Computed values

r2SCAN+rVV10 gives Sb14Te13Se8 (space group No. 148) a total magnetic moment per atom of 0.0 μB per atom.
DFT (r2SCAN) gives palladium selenate (space group No. 15) a B0 of 22 GPa.
G₀W₀@r2SCAN (with r2SCAN's spin-orbit coupling added) predicts that the lead tin oxide Pb3SnO5 (space group No. 4) has a computed spin-orbit-corrected G0W0 minimum direct gap of 3.77 eV and a lowest direct bandgap relative to the fundamental bandgap (one-shot GW with spin-orbit interaction) of 0.10 eV.
DFT (r2SCAN) predicts that a neutral missing oxygen atom (v_O) in magnesium gallate (space group No. 91) (O-rich) has a defect formation energy of 5.5 eV.
DFT (r2SCAN) gives the titanium nitride Ti6N (space group No. 148) a total magnetic moment per atom of 0.0 μB per atom.
DFT (r2SCAN) predicts that the zirconium oxide Zr2O (space group No. 149) has a crystal elongation from the Wulff construction of 1, a flatness of the Wulff construction of 1.06, a relative area of the most exposed facet family in the Wulff construction of 40 %, a mean surface energy of the equilibrium morphology of 1.758 J/m2, an energy of formation of a 5 nm nanocrystal of -1.733 eV per atom and an equilibrium morphology sphericity of 0.94.
r2SCAN+U predicts that CaWO4 (space group P2/c) has a shear modulus of 37 GPa and a Young modulus of 97 GPa. Experiment gives CaWO4 (I41/a) a Young's modulus of 96 GPa. Experiment gives CaWO4 (tetragonal, I41/a) a shear modulus of 37.41 GPa (293 K, Hill average of measured adiabatic single-crystal elastic constants).
the study of a defect (r2SCAN+rVV10, against HSE06's band edges) predicts that a palladium substitutional on indium (Pd_In) in ordered In0.2Ga0.8Sb (space group No. 160) has a ΔHf of the defect at EF = E_VBM + Eg/2 in its most favorable growth limit of 1.25 eV.
HSE06 with spin-orbit coupling where it matters, at 300 K predicts that ordered Cd0.75Zn0.25Se (space group No. 215) has a valence-band DOS effective mass md* from HSE06 of 1.16 m₀.
the study of adsorption in HSE06+D4 (starting from r2SCAN's structures) gives LiNiSbO4(110) surface (space group No. 91) (slab: large) a HSE06-D4 adsorption energy of NH3 of -1.09 eV.
r2SCAN+rVV10 predicts that the (0001) face of strontium niobium oxide Sr5Nb4O15 (space group No. 165) has a depth of the conduction band minimum below the vacuum level in semilocal DFT of 2.22 eV and an ionization potential (semilocal DFT) of 5.64 eV.
BEEF-vdW, on RPBE's structures gives the (10-10) face of cobalt tantalum sulfide Co2Ta9S6 (space group No. 189) an adsorption energy ΔE_H calculated with the BEEF-vdW functional of -0.72 eV.